{"formula": "NbMo2Al8", "case": "(100) film, about 14 Å thick (on the ordered crystal's own axes), with Ti for the outermost Al", "xc": "HISS", "density of states N(E) averaged over approximately EF ± 0.2 eV [states/eV per atom]": 0.211}
{"formula": "VMoO5", "sg": "Cm", "case": "(010) surface, 9.3 Å film", "xc": "HSE06", "density of states N(E) averaged over approximately EF ± 0.2 eV [states/eV per atom]": 0.232}
{"formula": "orthorhombic RuFeSi", "sg": "Cmcm", "xc": "r²SCAN", "density of states N(E) averaged over approximately EF ± 0.2 eV [states/eV per atom]": 0.615, "spin polarization around the Fermi energy [%]": -50.97, "maximum local spin moment [Bohr magnetons]": 2.530}
{"formula": "tetragonal IrPtNi₃Al₅", "sg": "P4mm", "case": "(110) surface, 4.1 Å film", "xc": "GGA-PBEsol", "density of states N(E) averaged over approximately EF ± 0.2 eV [states/eV per atom]": 0.593}